Computed values

Task: estimate the rMS-RPBEl result for the (11-20) face of InSnSb (space group #156) (film 4.3 angstroms in thickness).
Answer: work function 4.00 eV

Q: What does PBEsol give for the (10-10) face of YZrP2 (space group #166) (film 5.5 angstroms in thickness)?
A: The work function is 3.84 eV.

Q: What does HSE06 give for the (110) face of Ti3InAl2 (space group #123) (film 6.1 angstroms in thickness)?
A: The work function is 4.24 eV.

Task: estimate the rev-vdW-DF2 result for a sheet of Hf2ZrTaS8 (space group C2/m) (2 layers).
Answer: work function 5.46 eV

Q: What does HSE06 give for a (001) slab of Pt2NiCu3 (around 11 Å in thickness, indices relative to the ordered structure's axes)?
A: The work function is 5.31 eV.

Q: What does PBEsol give for the (110) face of MgSc4Al5 (space group #123) (film 4.5 angstroms in thickness)?
A: The work function is 3.52 eV.

Task: estimate the LDA result for the (11-20) face of ZrPdAg (space group #194) (film 7.1 angstroms in thickness).
Answer: work function 3.93 eV

Task: estimate the r2SCAN result for the (100) surface of CaNiRuGe2 (space group I-4m2) (6.0 Å film).
Answer: work function 4.18 eV